TASK predicts that V_Ga near the interface of SiO₂ on polar GaN surfaces (0.6 Å into GaN from interface 1, Ga-face GaN (0001) / SiO₂, mixed 3 N, 1 O coordination) (remark: one site in one model; includes a wider rearrangement of the stack; the same calculation in HSE06 missed its lab check) has a +1/-2 CTL relative to the GaN VBM of 2.20 eV.
HISS predicts that interstitial oxygen close to the interface between Al₂SiO₅ and GaN(0001) (1.3 Å into the GaN from interface 2, the N face, (000-1), of GaN against Al2SiO5, bonded to 4 Ga at charge +2, bonded to 3 Ga at charge -2) (remark: one site in one model; includes a wider rearrangement of the stack; the same calculation in HSE06 missed its lab check) has a 0/-2 CTL relative to the GaN VBM of 3.02 eV.
r2SCAN gives V_Ga near the interface of pseudomorphic Al₀.₂₅Ga₀.₇₅N on GaN(0001) (4.2 Å into the Al0.25Ga0.75N from interface 1, the Ga face, (0001), of GaN against Al0.25Ga0.75N) (remark: one site in one model; a metastable level in HSE06; the defect moves or rebonds away from this site; the same calculation in HSE06 missed its lab check) a +3/+2 CTL relative to the GaN VBM of 0.45 eV.
r2SCAN predicts that near-interface N vacancy in HfO₂/GaN(0001) (3.5 Å deep in GaN from interface 2, the N-polar (000-1) face of GaN in contact with HfO₂, 4-fold Ga coordinated) (remark: one site in one model; one charge is only metastable; the same calculation in HSE06 missed its lab check) has a +1/0 CTL relative to the GaN VBM of 2.59 eV, a +1/-1 CTL relative to the GaN VBM of 2.52 eV and a 0/-1 CTL relative to the GaN VBM of 2.45 eV.
HSE06 gives an Si₂=S• centre in place of the Si₂=N• dangling bond near the interface of Si₃N₄ on the polar faces of GaN (2.5 Å into amorphous Si₃N₄ from interface 2 (N face, (000-1), of GaN)) (remark: one site in one model; one charge is only metastable; the glass itself may hold the carrier; this method missed its lab check) a -1/-2 CTL relative to the GaN VBM of 4.20 eV.
r2SCAN predicts that Si on Ga's site with added H near the interface of Al2O3 on GaN(0001) (3.5 Å into the GaN from interface 1, the Ga face, (0001), of GaN against Al2O3) (remark: one site in one model; the passivant doesn't stay bonded at the defect; its depth differs with its charge; the same calculation in HSE06 missed its lab check) has a +2/0 CTL relative to the GaN VBM of 2.00 eV.